First-principles data

[r2SCAN on HSE06 geometries] wurtzite aluminum nitride (space group P63mc, hexagonal), carbon substitutional on nitrogen paired with a hafnium substitutional on aluminum (C_N–Hf_Al), charge -1, spin 1/2, about Cs symmetry, nucleus: Al with 4 N at 1.85 to 1.91 Å, 5.29 Å from the atom with the most spin (remark: the isotropic part lacks core polarization): ²⁷Al isotropic hyperfine coupling constant = 34.4 MHz, b(²⁷Al) = (A_∥ − A_iso)/2 = 1.62 MHz